Simulation summary

1. Mg on a Ge(111) substrate: r2SCAN interfacial energy σ 0.147 J m-2
2. Ta on a CdTe(110) substrate: r2SCAN interfacial energy σ 0.947 J m-2
3. Er$_{3}$Si$_{5}$ on a Si(001) substrate, with Se segregation: r2SCAN interfacial energy σ 0.656 J m-2
4. NiSi$_{2}$ on a CdTe(110) substrate: r2SCAN interfacial energy σ 1.02 J m-2